Computed values

Task: estimate the rev-vdW-DF2//r2SCAN+rVV10 result for the reaction Hf(MeCp)2Me2 → Hf(MeCp)2Me* + Me* (opening one of the surface's Si-Si bonds; Hf(MeCp)2Me2 = dimethylbis(methylcyclopentadienyl)hafnium) on Si(100)-(2×1), with one H on each dimer atom (1.18 nm² cell) (remark: not checked against measurements; a structure isn't fully relaxed).
Answer: ΔE, separated reactants → adsorbed products -0.35 eV

Q: What does RPBE//rev-vdW-DF2 give for the dissociation of adsorbed CH3CCH2 into adsorbed CH3CCH and H on Mo(110) (remark: not checked against measurements)?
A: The reaction energy relative to isolated adsorbed species, without coadsorbate interactions is -1.21 eV.

Task: estimate the optB88-vdW//rev-vdW-DF2 result for the reaction of adsorbed cyclo[C(CH(CH2)2)CHCC(CH3)(O)CHCH] with adsorbed O to adsorbed cyclo[C(CH(CH2)2)CCHC(CH3)(O)CCH] and OH on Ru(10-15) (remark: not checked against measurements).
Answer: reaction energy relative to isolated adsorbed species, without coadsorbate interactions 0.58 eV

Q: What does optB88-vdW//r2SCAN+rVV10 give for the reaction O-H* + Hf(NEtMe)4 → O-Hf(NEtMe)3* + HNEtMe (Hf(NEtMe)4 = tetrakis(ethylmethylamido)hafnium) on Cu2O(100) model of the Cu native oxide, with 5.6 bridging OH sites per nm² (slab cell with a surface area of 1.43 nm²) (remark: not checked against measurements)?
A: The ΔE, separated reactants → adsorbed products is -2.41 eV, the reaction energy to the fully separated products, referenced to the separated reactants is -1.82 eV and the byproduct desorption energy, E_des is 0.59 eV.

Task: estimate the optB88-vdW//rev-vdW-DF2 result for the reaction Ir(MeCp)(cod)* + O* → Ir(cyclo[CCH2CH2CHCHCH2CH2CH])(MeCp)* + OH* on Ir(111) (cod: 1,5-cyclooctadiene) (remark: this method puts whole depositions too far uphill).
Answer: reaction energy relative to isolated adsorbed species, without coadsorbate interactions -2.23 eV

Q: What does RPBE//rev-vdW-DF2 give for Al(CH3CH(CH2)CH3)_ads → Al_ads + CH3CH(CH2)CH3_ads on RuAl(100) (Al termination) (remark: this method puts whole depositions too far uphill)?
A: The reaction energy relative to isolated adsorbed species, without coadsorbate interactions is -0.33 eV.

Q: What does r2SCAN+rVV10//rev-vdW-DF2 give for the reaction Rh(acac)(cod)* → Rh(cyclo[CH2CH2CHCHCH2CHCHCH])(acac)* + H* on Rh(211) (acac: acetylacetonate, cod: 1,5-cyclooctadiene) (remark: this method puts whole depositions too far uphill; the slab's lower magnetic state isn't used)?
A: The reaction energy relative to isolated adsorbed species, without coadsorbate interactions is -1.45 eV.

Q: What does optB88-vdW//rev-vdW-DF2 give for the surface reaction SiF3CH3_ads → CH3_ads + SiF3_ads on NbSi2(10-12), Si termination (remark: not checked against measurements)?
A: The reaction energy relative to isolated adsorbed species, without coadsorbate interactions is -0.23 eV.

Q: What does RPBE//r2SCAN+rVV10 give for the reaction Ru(dmbd)(CO)3 → Ru(CO)3* + dmbd* (Ru(dmbd)(CO)3 = tricarbonyl(2,3-dimethylbutadiene)ruthenium) on clean (111) facet of Pt (slab cell with a surface area of 1.07 nm²) (remark: not checked against measurements; its electronic state is in doubt)?
A: The ΔE, separated reactants → adsorbed products is 0.76 eV.

Q: What does rev-vdW-DF2//r2SCAN+rVV10 give for the reaction [C2H5O]* + Hf(NMe2)4 → NMe2* + [C2H5O]Hf(NMe2)3 (Hf(NMe2)4 = tetrakis(dimethylamido)hafnium) at a full inhibitor layer of ethanol (bound by EtOH → C2H5O* + ½ H2; 6.7 per nm²), less one molecule per cell, on TiN(100) (clean surface) (slab cell with a surface area of 1.78 nm²) (remark: not checked against measurements; other bonds change too)?
A: The ΔE, separated reactants → adsorbed products is -0.03 eV and the reaction energy to the fully separated products, referenced to the separated reactants is 0.27 eV.

Q: What does ωB97M-V//r2SCAN+rVV10 give for the reaction Hf(NMe2)4 → HfC8H24N4(H2)* (in which the surface's O-H bond parts, with what it took from the surface in brackets; Hf(NMe2)4 = tetrakis(dimethylamido)hafnium) at a full inhibitor layer of bis(dimethylamino)dimethylsilane (bound by SiMe2(NMe2)2 + H* → SiC4H12N* + C2H7N; 3.1 per nm²), less one molecule per cell, on amorphous Ta2O5 with 4.7 OH/nm² (slab cell with a surface area of 1.27 nm²) (remark: not checked against measurements; one patch of a glass that a learned potential made; the slab has a lower form)?
A: The ΔE, separated reactants → adsorbed products is -2.37 eV.

Q: What does r2SCAN+rVV10 give for the reaction Zr(NMe2)4 → C8H23N4Zr* + H* (by C-H scission; Zr(NMe2)4 = tetrakis(dimethylamido)zirconium) on bare Co(0001) (0.84 nm² cell) (remark: not checked against measurements)?
A: The reaction energy from the separated reactants to the adsorbed products, with the surface annealed is -3.06 eV.

Task: estimate the HSE06-D3(BJ)//r2SCAN+rVV10 result for the reaction O-[C4H12NSi]* + MoO2Cl2 → O-MoOCl2(O[C4H12NSi])* at a full inhibitor layer of (dimethylamino)trimethylsilane (bound by SiMe3(NMe2) → SiC4H12N* + CH3*; 0.9 per nm²) on clean amorphous Al2O3 (slab cell with a surface area of 1.11 nm²) (remark: not checked against measurements; one patch of a glass that a learned potential made).
Answer: ΔE, separated reactants → adsorbed products -0.91 eV

Q: What does r2SCAN+rVV10//rev-vdW-DF2 give for the reaction CH3CHCH* → CH2CHCH* + H* on Cu(111) (remark: not checked against measurements)?
A: The reaction energy relative to isolated adsorbed species, without coadsorbate interactions is 0.26 eV.

Q: What does HSE06-D3(BJ)//r2SCAN+rVV10 give for the reaction O-H* + HfCl4 → O-HfCl3* + HCl on hydroxylated (-111) surface of monoclinic HfO2 with terminal and bridging OH coverages of 2.3 and 2.3 nm⁻², respectively (slab cell with a surface area of 1.31 nm²) (remark: not checked against measurements)?
A: The ΔE, separated reactants → adsorbed products is -2.67 eV, the reaction energy to the fully separated products, referenced to the separated reactants is -1.95 eV and the byproduct desorption energy, E_des is 0.72 eV.

Task: estimate the r2SCAN+rVV10//rev-vdW-DF2 result for the reaction Al(C2H5)2F* → Al(C2H5)F* + C2H5* on Al-terminated γ-TiAl(110) (remark: this method puts whole depositions too far uphill; the slab's lower magnetic state isn't used).
Answer: reaction energy relative to isolated adsorbed species, without coadsorbate interactions 0.08 eV

Task: estimate the r2SCAN+rVV10//rev-vdW-DF2 result for the reaction MoOCl2* → MoCl2* + O* on Si-terminated hexagonal MoSi2(10-11) (remark: this method puts whole depositions too far uphill; a bond is so stretched that an adsorbate may be little more than its pieces).
Answer: reaction energy relative to isolated adsorbed species, without coadsorbate interactions 0.01 eV

Task: estimate the rev-vdW-DF2//r2SCAN+rVV10 result for the reaction HfCp2Me2 → C12H15Hf* + H* (by C-H scission; HfCp2Me2 = bis(cyclopentadienyl)dimethylhafnium) on clean (110) facet of W (slab cell with a surface area of 1.13 nm²) (remark: not checked against measurements; other bonds change too).
Answer: reaction energy from the separated reactants to the adsorbed products, with the surface annealed -4.22 eV

Task: estimate the r2SCAN+rVV10//rev-vdW-DF2 result for the reaction C2H5* → CH3CH* + H* on Al-terminated Al3Ti(110) (remark: not checked against measurements).
Answer: reaction energy relative to isolated adsorbed species, without coadsorbate interactions 0.23 eV

Task: estimate the r2SCAN+rVV10//rev-vdW-DF2 result for the reaction AlH(Cp)* → Al(Cp)* + H* on Al-terminated Al3Ta(110) (remark: this method puts whole depositions too far uphill).
Answer: reaction energy relative to isolated adsorbed species, without coadsorbate interactions 0.68 eV

Task: estimate the RPBE//rev-vdW-DF2 result for the reaction W((CH3)3CN)(N(CH3)2)2* → W((CH3)3CN)(N(CH3)2)* + N(CH3)2* on Si-terminated tetragonal WSi2(112) (remark: this method puts whole depositions too far uphill).
Answer: reaction energy relative to isolated adsorbed species, without coadsorbate interactions -1.07 eV

Task: estimate the RPBE//rev-vdW-DF2 result for the reaction C6H6* → cyclo[CCHCHCHCHCH]* + H* on Si-terminated TiSi(210) (axes b < c < a) (remark: not checked against measurements).
Answer: reaction energy relative to isolated adsorbed species, without coadsorbate interactions 0.58 eV

Q: What does RPBE//rev-vdW-DF2 give for CNH* dissociation to CN* + H* over the Ru/Si-terminated CsCl-type RuSi(110) slab (remark: not checked against measurements)?
A: The reaction energy relative to isolated adsorbed species, without coadsorbate interactions is 0.61 eV.

Task: estimate the RPBE//rev-vdW-DF2 result for surface decomposition of HCO* to CO* + H* on the Si termination of CoSi2(111) (remark: not checked against measurements).
Answer: reaction energy relative to isolated adsorbed species, without coadsorbate interactions -0.71 eV

Q: What does rev-vdW-DF2//r2SCAN+rVV10 give for the reaction C2H5* → H* + C2H4(g) (β-hydride elimination; the group's β H atom goes to a surface P atom that is bonded to its site) at the two atoms of one dimer (Ga-C2H5 and bare P) on otherwise clean GaP(001)-2×4 with mixed dimers (2.36 nm² cell) (remark: not checked against measurements)?
A: The E_rxn to fully separated products is 0.94 eV, the pre-desorption reaction energy (to adsorbed products) is 0.82 eV and the E_des (product) is 0.12 eV.

Task: estimate the RPBE//rev-vdW-DF2 result for the decomposition of chemisorbed or physisorbed CH3CO to surface-bound CH3C and O on Al/Rh-terminated RhAl(110) (remark: not checked against measurements).
Answer: reaction energy relative to isolated adsorbed species, without coadsorbate interactions 0.26 eV

Q: What does r2SCAN+rVV10 give for the reaction Si-H + H2 → Si-H + H2 of one molecule with one Si-H bond in hydrogenated amorphous silicon carbon nitride (SiCN:H) with 39 at.% H (model composition Si36N22C28H54) (mean from a sample of 3 typical bonds) (remark: this method missed its lab check on reaction energies; the glass is a bond-switching model; an exchange, so it measures only a rearrangement of the glass)?
A: The energy of reaction (referenced to the free gas and pristine glass, with the byproduct desorbed to the gas phase, negative when favorable) is 0.00 eV.

Q: What does rev-vdW-DF2//r2SCAN+rVV10 give for the reaction N-H* + RuCpEt(CO)2 → N-Ru(C5H5)(CO)2* + C2H6 (RuCpEt(CO)2 = dicarbonyl(cyclopentadienyl)(ethyl)ruthenium) on AlN(0001) with 3/4 ML NH2 and 1/4 ML NH3 on the top-layer Al atoms (slab cell with a surface area of 1.00 nm²) (remark: not checked against measurements; the polar slab has an unscreened field)?
A: The ΔE, separated reactants → adsorbed products is 0.24 eV, the reaction energy to the fully separated products, referenced to the separated reactants is 0.54 eV and the byproduct desorption energy, E_des is 0.30 eV.

Q: What does RPBE//rev-vdW-DF2 give for scission of CH2NC(CH3)NCH* into CH2NC(CH3)NC* and H* on the (100) face of the δ phase of Ni2Si terminated by Ni (axes b < a < c) (remark: not checked against measurements)?
A: The reaction energy relative to isolated adsorbed species, without coadsorbate interactions is 0.13 eV.

Q: What does HSE06-D3(BJ)//r2SCAN+rVV10 give for the reaction O-H* + HfCl4 → O-HfCl3* + HCl at a full inhibitor layer of bis(dimethylamino)dimethylsilane (bound by SiMe2(NMe2)2 + H* → SiC4H12N* + C2H7N; 2.1 per nm²), less one molecule per cell, on amorphous SiO2 with 4.1 OH/nm² (slab cell with a surface area of 1.45 nm²) (remark: not checked against measurements; one patch of a glass that a learned potential made; the reference layer relaxed to a lower form; the slab has a lower form)?
A: The reaction energy to the fully separated products, referenced to the separated reactants is -0.57 eV.

Q: What does rev-vdW-DF2//r2SCAN+rVV10 give for the etch step *Ti + *OH + HF(g) → *Ti-F + H2O(g) (HF turning OH into H2O; once the site has reacted with 1 HF) on bare anatase TiO2(001) (A = 1.28 nm² per surface cell) (remark: not checked against measurements)?
A: The energy of the separated products relative to the separated reactants is 0.34 eV and the overall reaction energy at the most favorable site found, separated reactants to separated products is -0.23 eV.

Task: estimate the optB88-vdW//rev-vdW-DF2 result for the decomposition of chemisorbed or physisorbed C2H4 to surface-bound CH2CH and H on Al/Sc-terminated Al3Sc(111) (remark: not checked against measurements).
Answer: reaction energy relative to isolated adsorbed species, without coadsorbate interactions 0.18 eV